Calculated properties

SrNb₂O₆ (strontium niobium oxide) (P3̄1m), -2.4% biaxial strain in the (0001) plane
functional: HSE06
electron effective mass: 1.33 m0

C₅H₄N₂O₂ (P2₁/m)
functional: HSE12s
electron effective mass: 2.60 m0

GeSn₄Te₅ (I4)
functional: r²SCAN
electron effective mass: 0.17 m0

Ga₂Te₅ (gallium telluride) (Cmc2₁)
functional: r²SCAN+rVV10
electron effective mass: 0.30 m0